{"compound": "ScRhIn2", "space_group": "I4/mmm", "method": "r2SCAN", "bulk elastic modulus [GPa]": 89}
{"compound": "LaPtAu", "space_group": "Imm2", "method": "r2SCAN", "per-atom electron population of the occupied La(5d) states": 2.0, "DOS-weighted average of E − EF over occupied La 5d states [eV]": -3.08, "per-atom electron population of the occupied La(4f) states": 0.2, "DOS-weighted average of E − EF over occupied La 4f states [eV]": -2.50, "per-atom electron population of the occupied Pt(5d) states": 9.1, "DOS-weighted average of E − EF over occupied Pt 5d states [eV]": -2.94}
{"compound": "Y2Rh2Ir3B4", "space_group": "Fmmm", "method": "r2SCAN", "Bader volume averaged over Y sites [Å³]": 14.4, "Bader volume averaged over Rh sites [Å³]": 16.8, "Bader volume averaged over Ir sites [Å³]": 18.1, "Bader volume averaged over B sites [Å³]": 8.3}
{"compound": "Li2PbTa2O7", "space_group": "I4/mmm", "method": "r²SCAN shifted to the HSE06 gap", "E_onset (direct absorption, α = 1/μm) [eV]": 4.83, "calculated optical absorption onset relative to Eg [eV]": 1.32, "E_onset (direct absorption, α = 10/μm) [eV]": 5.05, "α_dir(589 nm) [per μm]": 0.00, "theoretical maximum power conversion efficiency of a 0.5 μm thick solar cell from direct absorption [%]": 0.0}
{"compound": "Cs2RbMn3Cl9", "space_group": "R-3m", "method": "r²SCAN+U+rVV10", "ΔHf [eV per atom]": -1.96}
{"compound": "BaGa2Sn", "space_group": "Pnma", "method": "r2SCAN", "minimum Ga–Ga interatomic distance [Å]": 2.55, "nearest-neighbour bond length d(Ga–Sn) [Å]": 2.85, "nearest-neighbour bond length d(Ba–Ga) [Å]": 3.44}
{"compound": "AgHg3SbO6", "space_group": "R-3c", "method": "r2SCAN", "Bader partial charge averaged over Ag sites [e]": 0.66, "Bader partial charge averaged over Hg sites [e]": 1.01, "Bader partial charge averaged over Sb sites [e]": 2.99, "Bader partial charge averaged over O sites [e]": -1.11}
{"compound": "KMn8O16", "space_group": "P-1", "method": "r²SCAN+U", "cell volume per atom [Å³ per atom]": 11.1}
{"compound": "Rb4AuO4", "space_group": "I4/m", "method": "r2SCAN", "electric field gradient Vzz at Rb [×10²¹ V/m²]": 7.10, "ηQ(Rb)": 0.38, "magnitude of the Rb quadrupole coupling constant [MHz]": 22.9, "highest pure quadrupole resonance frequency of rubidium [MHz]": 11.7, "electric field gradient Vzz at O [×10²¹ V/m²]": 12.7, "ηQ(O)": 0.33}
{"compound": "NaSn(CO3)(PO4)", "space_group": "P2_1/m", "method": "r2SCAN", "calculated smallest direct band-gap energy Eg,dir [eV]": 4.26, "calculated Eg^SOC [eV]": 4.20}
{"compound": "Y4PdPt3", "space_group": "Pmm2", "method": "r2SCAN", "avg. Im ε_inter for λ from 800 to 2500 nm": 24}
{"compound": "YbIr2", "space_group": "Fd-3m", "method": "r2SCAN", "Yb-5d N(EF) per eV per Yb atom": 0.16, "Yb-4f N(EF) per eV per Yb atom": 3.38, "Ir-5d N(EF) per eV per Ir atom": 1.11}